First-principles data

According to PBE0-D3(BJ), the gas-phase reaction GeH2(C2H4) → GeH2 + C2H4 has a shortest Ge-C distance to the leaving ligand in the reactant of 2.136 Å, a longest Ge-C distance to the leaving ligand in the reactant of 2.377 Å, a total Wiberg-Mayer bond order to the leaving ligand of 1.17, a Bader charge on the leaving ligand in the reactant of -0.09 e and an electronic dissociation energy to unrelaxed fragments of 130 kJ/mol.